According to r2SCAN+rVV10, silicon monotelluride (P-3m1, No. 164) (temperature: 300) has a 4-phonon to total scattering rate ratio for heat-carrying modes (phonon BTE, r2SCAN, 300 K) of 7.0 % and a phonon mean free path at which the normalized cumulative κ_L reaches 0.5 (BTE with r2SCAN, T = 300 K) of 40.1 nm.
According to HSE06, with r2SCAN's spin-orbit correction, BiBa6P3 (Pmn2_1, No. 31) (wavelength: 355, thickness: 2000, diameter: 50, bias: 3, gap: HSE06, bands: hse06) has a theoretical energy gap of the photodiode's absorbing layer of 1.26 eV.